First-principles data

We ran HSE06 hybrid DFT on triclinic Bi₃FeLa₅Li₃O₂₄V₄ [#1] and found that its ΔE_f is -2.53 eV atom⁻¹.
We ran r2SCAN+rVV10 on Ba4Ge3Bi [Amm2] (remark: the magnetic order is undecided) and found that its largest site-resolved magnetic moment is 0.04 μB, its volume magnetization μ_0M is 0.02 T and its abs((N_↑ − N_↓)/(N_↑ + N_↓)) at E_F is 6 %.
We ran DFT (PBEsol) on orthorhombic InLa₂Ni₂ [#65] and found that its V/N is 22.1 Å3/atom.
We ran HSE06 hybrid DFT on monoclinic dilead trioxide [#14] and found that its calculated E_g^dir is 2.17 eV.
We ran r2SCAN meta-GGA on orthorhombic CoGeTe [#61] and found that its ΔE_f is -0.12 eV atom⁻¹.
When the (10-12) surface of YHf2 [P6/mmm] is calculated with r2SCAN meta-GGA, the workfunction is 3.31 eV.
We ran r2SCAN+rVV10 on the monoclinic F₃₂Ge₇Hf₃TcTi (010) surface [#8] (remark: perhaps lowered by a distortion) and found that its specific surface energy is 0.42 J/m².
When orthorhombic CuPS [#62] is calculated with r2SCAN meta-GGA, the V/N is 18.1 Å3/atom.
We ran r2SCAN+rVV10 on cubic CuNa₂SbTe₃ [#198] and found that its ΔE_f is -0.49 eV atom⁻¹.
When Pd20In4B3 [P-3m1] is calculated with r2SCAN meta-GGA, the V/N is 14.8 Å3/atom.
When the point defect P_{S} in tetragonal Al₄BeS₁₃Si₂Tl₄ [#120] is calculated with the study of a defect (r2SCAN, against HSE06's band edges, with one trapped carrier's self-interaction removed), the defect formation energy at mid-gap under the most favorable growth conditions is 0.43 eV.
We ran HSE06 hybrid DFT on tetragonal SeTeZn₂ [#122] and found that its calculated E_g^dir is 2.13 eV, its calculated fundamental gap including spin–orbit effects is 1.93 eV, its ρ is 5.40 g/cm3 and its formation energy ΔE_cp relative to the most competing phases is 15 meV atom⁻¹. Experimentally, ZnSe0.5Te0.5 (alloy, F-43m) has a band gap of 2.12 eV.